Task: estimate the r2SCAN result for NiPtF6 (space group R-3).
Answer: largest normal-mode wavenumber at the simulation cell's Brillouin-zone center 587.1 cm-1 and maximum spin magnetic moment on a single atom 1.735 μB

Task: estimate the rVV10 result for GeInTe (space group R$\bar{3}$m).
Answer: Hill shear modulus 15.68 GPa, Young's modulus E in the Hill approximation 39.75 GPa, second-order elastic constant C$_{11}$ 59.88 GPa, second-order elastic constant C$_{12}$ 17.77 GPa, second-order elastic constant C$_{13}$ 14.54 GPa and second-order elastic constant C$_{33}$ 45.95 GPa